{"formula": "amorphous mixed oxide of indium, gallium and zinc in the atomic proportions 1:4:1", "case": "O atom (neighbours Ga at 1.87 Å (which has 4 O), Zn at 2.18 Å (4 O), Ga at 2.23 Å (4 O), In at 2.25 Å (6 O); 2.93 Å from the defect) at an O vacancy (charge +1; the missing O was bonded to 1 Ga and 2 Zn; nearest metals Zn at 1.6 Å, Ga at 2.0 Å, Zn at 2.2 Å, Ga at 3.2 Å and In at 3.6 Å)", "xc": "LAK on r²SCAN geometries", "remark": "a learned potential made the glass; this form is never the stable one in HSE06", "integrated s spin density within the atom's PAW sphere [electrons]": 0.004, "spin-up minus spin-down p occupancy of the atom's PAW sphere [electrons]": 0.057}
{"formula": "amorphous InGaZnO4 of low density (4.75 g/cm³)", "case": "Zn atom (neighbours O at 1.81, 1.91 and 2.06 Å; nearest metal In at 2.82 Å; 4.38 Å from the defect) at an O vacancy holding one H (charge 0; as H on metal; the missing O was bonded to 2 In, 1 Ga and 1 Zn; nearest metals Zn at 2.0 Å, Ga at 2.2 Å, In at 2.6 Å, In at 2.9 Å and Ga at 3.2 Å)", "xc": "LAK on r²SCAN geometries", "remark": "a learned potential made the glass; this form is never the stable one in HSE06", "integrated s spin density within the atom's PAW sphere [electrons]": 0.003, "spin-up minus spin-down p occupancy of the atom's PAW sphere [electrons]": 0.002, "d spin density integrated over the atom's PAW sphere [electrons]": 0.000}
{"formula": "a-InZnO (In:Zn = 1:2)", "case": "H atom (neighbours Zn at 2.16 Å (which has 5 O); nearest O at 2.24 and 2.46 Å) with the most spin in its sphere at interstitial H (charge 0; as H on metal; nearest metals Zn at 2.2 Å, In at 2.5 Å, In at 2.6 Å, In at 2.9 Å and Zn at 3.0 Å)", "xc": "LAK on r²SCAN geometries", "remark": "a learned potential made the glass; the structure isn't a minimum in HSE06; this form is never the stable one in HSE06", "integrated s spin density within the atom's PAW sphere [electrons]": 0.311}
{"formula": "a-GaZnO (Ga:Zn = 1:1)", "case": "Ga atom (neighbours O at 1.83, 1.84, 1.85 and 1.87 Å; nearest metal Ga at 3.06 Å; 4.98 Å from the defect) at an O vacancy holding one H (charge 0; as H on metal; the missing O was bonded to 2 Ga and 1 Zn; nearest metals Zn at 1.8 Å, Ga at 1.9 Å, Ga at 2.1 Å, Zn at 3.4 Å and Ga at 3.5 Å)", "xc": "r2SCAN", "remark": "a learned potential made the glass; this form is never the stable one in HSE06", "integrated s spin density within the atom's PAW sphere [electrons]": 0.004, "spin-up minus spin-down p occupancy of the atom's PAW sphere [electrons]": 0.003, "d spin density integrated over the atom's PAW sphere [electrons]": 0.001}
{"formula": "amorphous In-Ga-Zn oxide (In:Ga:Zn = 1:2:1)", "case": "In atom (neighbours O at 2.09, 2.14, 2.17, 2.18, 2.20 and 2.27 Å; nearest metal Zn at 3.03 Å; 4.89 Å from the defect) at an O vacancy (charge +1; the missing O was bonded to 1 In, 1 Ga and 1 Zn; nearest metals In at 1.9 Å, Zn at 2.0 Å, Ga at 2.7 Å, Zn at 3.4 Å and Ga at 3.5 Å)", "xc": "r2SCAN", "remark": "a learned potential made the glass; it may ionize in a larger cell; this form is never the stable one in HSE06", "integrated s spin density within the atom's PAW sphere [electrons]": 0.003, "spin-up minus spin-down p occupancy of the atom's PAW sphere [electrons]": 0.001, "d spin density integrated over the atom's PAW sphere [electrons]": 0.001}
{"formula": "amorphous mixed oxide of indium, gallium and zinc in the atomic proportions 2:3:1", "case": "In atom (neighbours O at 2.10, 2.16, 2.20 and 2.32 Å; nearest metal Ga at 3.02 Å; 2.14 Å from the defect) with the most spin in its sphere at an O vacancy (charge +1; the missing O was bonded to 1 In, 1 Ga and 1 Zn; nearest metals Ga at 1.7 Å, Zn at 2.0 Å, In at 2.1 Å, In at 3.2 Å and Zn at 3.5 Å)", "xc": "HSE06 on r²SCAN geometries", "remark": "a learned potential made the glass; this form is never the stable one in HSE06", "integrated s spin density within the atom's PAW sphere [electrons]": 0.201, "spin-up minus spin-down p occupancy of the atom's PAW sphere [electrons]": 0.099, "d spin density integrated over the atom's PAW sphere [electrons]": 0.004}
{"formula": "amorphous mixed oxide of indium, gallium and zinc in the atomic proportions 1:3:2", "case": "In atom (neighbours O at 2.05, 2.14, 2.18, 2.18, 2.25 and 2.51 Å; nearest metal Ga at 2.93 Å; 5.22 Å from the defect) at an O vacancy holding one H (charge 0; as H on metal; the missing O was bonded to 3 Ga; nearest metals Ga at 1.9 Å, Ga at 1.9 Å, Ga at 2.0 Å, Ga at 3.3 Å and Ga at 3.3 Å)", "xc": "LAK on r²SCAN geometries", "remark": "a learned potential made the glass; it may ionize in a larger cell; this form is never the stable one in HSE06", "integrated s spin density within the atom's PAW sphere [electrons]": 0.009, "spin-up minus spin-down p occupancy of the atom's PAW sphere [electrons]": 0.003, "d spin density integrated over the atom's PAW sphere [electrons]": 0.001}
{"formula": "amorphous Ga-Zn oxide (Ga:Zn = 2:1)", "case": "Ga atom (neighbours O at 1.83, 1.86 and 1.87 Å; nearest metal Zn at 2.64 Å; 4.53 Å from the defect) with the most spin in its sphere at an O vacancy holding one H (charge 0; as H on metal; the missing O was bonded to 2 Ga and 1 Zn; nearest metals Ga at 1.9 Å, Ga at 2.0 Å, Zn at 2.1 Å, Ga at 2.6 Å and Zn at 3.1 Å)", "xc": "r2SCAN", "remark": "a learned potential made the glass; this form is never the stable one in HSE06", "integrated s spin density within the atom's PAW sphere [electrons]": 0.111, "spin-up minus spin-down p occupancy of the atom's PAW sphere [electrons]": 0.111, "d spin density integrated over the atom's PAW sphere [electrons]": 0.007}
{"formula": "amorphous Ga2O3", "case": "Ga atom (neighbours O at 1.81, 1.88, 1.89 and 1.93 Å; nearest metal Ga at 3.01 Å; 4.31 Å from the defect) at an O vacancy (charge +1; the missing O was bonded to 3 Ga; nearest metals Ga at 1.7 Å, Ga at 1.9 Å, Ga at 2.5 Å, Ga at 3.0 Å and Ga at 3.5 Å)", "xc": "r2SCAN", "remark": "a learned potential made the glass; this form is never the stable one in HSE06", "integrated s spin density within the atom's PAW sphere [electrons]": 0.004, "spin-up minus spin-down p occupancy of the atom's PAW sphere [electrons]": 0.005, "d spin density integrated over the atom's PAW sphere [electrons]": 0.001}
{"formula": "a-GaZnO (Ga:Zn = 1:5)", "case": "Zn atom (neighbours O at 1.92, 1.96, 1.97 and 2.06 Å; nearest metal Zn at 2.77 Å; 4.67 Å from the defect) at an O vacancy (charge +1; the missing O was bonded to 4 Zn; nearest metals Zn at 1.8 Å, Zn at 2.0 Å, Zn at 2.2 Å, Zn at 2.7 Å and Zn at 3.6 Å)", "xc": "HSE06 on r²SCAN geometries", "remark": "a learned potential made the glass; this form is never the stable one in HSE06", "integrated s spin density within the atom's PAW sphere [electrons]": 0.002, "spin-up minus spin-down p occupancy of the atom's PAW sphere [electrons]": 0.002, "d spin density integrated over the atom's PAW sphere [electrons]": 0.000}
{"formula": "amorphous mixed oxide of indium, gallium and zinc in the atomic proportions 3:1:2", "case": "O atom (neighbours Ga at 1.82 Å (which has 4 O), Zn at 2.02 Å (4 O), In at 2.12 Å (5 O); 2.85 Å from the defect) at an O vacancy (charge +1; the missing O was bonded to 1 In, 1 Ga and 2 Zn; nearest metals Zn at 2.1 Å, Zn at 2.1 Å, In at 2.5 Å, Ga at 2.9 Å and Ga at 3.2 Å)", "xc": "r2SCAN", "remark": "a learned potential made the glass; it may ionize in a larger cell; this form is never the stable one in HSE06", "integrated s spin density within the atom's PAW sphere [electrons]": 0.004, "spin-up minus spin-down p occupancy of the atom's PAW sphere [electrons]": 0.019}
{"formula": "a-InGaO (In:Ga = 2:1)", "case": "O atom (neighbours Ga at 1.84 Å (which has 5 O), In at 2.08 Å (6 O), In at 2.25 Å (6 O); 2.83 Å from the defect) at interstitial H (charge 0; as H on metal; nearest metals In at 2.1 Å, Ga at 2.7 Å, In at 2.8 Å, In at 3.2 Å and Ga at 3.2 Å)", "xc": "HSE06 on r²SCAN geometries", "remark": "a learned potential made the glass; the structure isn't a minimum in HSE06; this form is never the stable one in HSE06", "integrated s spin density within the atom's PAW sphere [electrons]": 0.002, "spin-up minus spin-down p occupancy of the atom's PAW sphere [electrons]": 0.033}
{"formula": "a-GaZnO (Ga:Zn = 5:1)", "case": "Ga atom (neighbours O at 1.83, 1.89 and 1.90 Å; H at 1.57 Å; nearest metal Ga at 3.00 Å; 1.57 Å from the defect) at an O vacancy holding one H (charge 0; as H on metal; the missing O was bonded to 3 Ga; nearest metals Ga at 1.7 Å, Ga at 2.2 Å, Ga at 2.4 Å, Ga at 3.1 Å and Zn at 3.5 Å)", "xc": "HSE06 on r²SCAN geometries", "remark": "a learned potential made the glass; this form is never the stable one in HSE06", "integrated s spin density within the atom's PAW sphere [electrons]": -0.006, "spin-up minus spin-down p occupancy of the atom's PAW sphere [electrons]": 0.005, "d spin density integrated over the atom's PAW sphere [electrons]": 0.012}
{"formula": "a-GaZnO (Ga:Zn = 1:2)", "case": "O atom (neighbours Zn at 1.90 Å (which has 4 O), Zn at 1.92 Å (4 O), Zn at 2.01 Å (4 O), Zn at 2.08 Å (3 O); 3.35 Å from the defect) at an O vacancy (charge +1; the missing O was bonded to 1 Ga and 2 Zn; nearest metals Zn at 1.7 Å, Ga at 1.9 Å, Zn at 2.5 Å, Zn at 3.4 Å and Zn at 3.4 Å)", "xc": "LAK on r²SCAN geometries", "remark": "a learned potential made the glass; this form is never the stable one in HSE06", "integrated s spin density within the atom's PAW sphere [electrons]": 0.003, "spin-up minus spin-down p occupancy of the atom's PAW sphere [electrons]": 0.047}
{"formula": "amorphous mixed oxide of indium, gallium and zinc in the atomic proportions 1:3:6", "case": "Zn atom (neighbours O at 1.94, 1.95 and 1.96 Å; H at 1.75 Å; nearest metal Ga at 2.88 Å; 1.75 Å from the defect) at interstitial H (charge 0; as H on metal; nearest metals Zn at 1.7 Å, Zn at 1.7 Å, Ga at 2.8 Å, Zn at 2.8 Å and Zn at 3.1 Å)", "xc": "r2SCAN", "remark": "a learned potential made the glass; the structure isn't a minimum in HSE06; this form is never the stable one in HSE06", "integrated s spin density within the atom's PAW sphere [electrons]": -0.006, "spin-up minus spin-down p occupancy of the atom's PAW sphere [electrons]": 0.015, "d spin density integrated over the atom's PAW sphere [electrons]": 0.044}
{"formula": "a-InGaO (In:Ga = 1:5)", "case": "Ga atom (neighbours O at 1.81, 1.86, 1.88 and 1.89 Å; nearest metal Ga at 3.04 Å; 4.7 Å from the defect) at an O vacancy (charge +1; the missing O was bonded to 3 Ga; nearest metals Ga at 1.5 Å, Ga at 2.4 Å, Ga at 2.7 Å, Ga at 2.8 Å and Ga at 3.1 Å)", "xc": "HSE06 on r²SCAN geometries", "remark": "a learned potential made the glass; it may ionize in a larger cell; this form is never the stable one in HSE06", "integrated s spin density within the atom's PAW sphere [electrons]": 0.010, "spin-up minus spin-down p occupancy of the atom's PAW sphere [electrons]": 0.006, "d spin density integrated over the atom's PAW sphere [electrons]": 0.001}
{"formula": "a-InZnO (In:Zn = 1:3)", "case": "O atom (neighbours Zn at 1.96 Å (which has 4 O), Zn at 1.97 Å (4 O), Zn at 2.02 Å (5 O), Zn at 2.07 Å (5 O); 2.79 Å from the defect) at interstitial H (charge 0; as H on metal; nearest metals Zn at 1.7 Å, Zn at 1.8 Å, Zn at 2.5 Å, Zn at 2.8 Å and Zn at 2.8 Å)", "xc": "HSE06 on r²SCAN geometries", "remark": "a learned potential made the glass; the structure isn't a minimum in HSE06; this form is never the stable one in HSE06", "integrated s spin density within the atom's PAW sphere [electrons]": 0.002, "spin-up minus spin-down p occupancy of the atom's PAW sphere [electrons]": 0.068}
{"formula": "amorphous mixed oxide of indium, gallium and zinc in the atomic proportions 10:1:1", "case": "O atom (neighbours Zn at 2.00 Å (which has 4 O), In at 2.09 Å (4 O), In at 2.15 Å (4 O), In at 2.64 Å (6 O); 2.75 Å from the defect) at an O vacancy (charge +1; the missing O was bonded to 4 In; nearest metals In at 2.2 Å, In at 2.3 Å, In at 2.4 Å and In at 2.7 Å)", "xc": "r2SCAN", "remark": "a learned potential made the glass; it may ionize in a larger cell; this form is never the stable one in HSE06", "integrated s spin density within the atom's PAW sphere [electrons]": 0.007, "spin-up minus spin-down p occupancy of the atom's PAW sphere [electrons]": 0.036}
{"formula": "amorphous mixed oxide of indium, gallium and zinc in the atomic proportions 1:1:4", "case": "O atom (neighbours Zn at 1.99 Å (which has 4 O), Zn at 2.16 Å (5 O), In at 2.21 Å (5 O), In at 2.22 Å (6 O); 2.57 Å from the defect) with the most spin in its sphere at interstitial H (charge 0; as H on metal; nearest metals Zn at 1.7 Å, Zn at 1.7 Å, Zn at 3.3 Å, Ga at 3.4 Å and In at 3.5 Å)", "xc": "r2SCAN", "remark": "a learned potential made the glass; the structure isn't a minimum in HSE06; this form is never the stable one in HSE06", "integrated s spin density within the atom's PAW sphere [electrons]": 0.003, "spin-up minus spin-down p occupancy of the atom's PAW sphere [electrons]": 0.159}
{"formula": "amorphous mixed oxide of indium, gallium and zinc in the atomic proportions 1:1:2", "case": "O atom (neighbours Ga at 1.87 Å (which has 3 O), Zn at 1.90 Å (3 O), In at 2.11 Å (5 O); 2.89 Å from the defect) at an O vacancy (charge +1; the missing O was bonded to 2 In, 1 Ga and 1 Zn; nearest metals Ga at 1.9 Å, In at 2.1 Å, Zn at 2.5 Å, In at 2.7 Å and Ga at 3.0 Å)", "xc": "LAK on r²SCAN geometries", "remark": "a learned potential made the glass; this form is never the stable one in HSE06", "integrated s spin density within the atom's PAW sphere [electrons]": 0.006, "spin-up minus spin-down p occupancy of the atom's PAW sphere [electrons]": 0.041}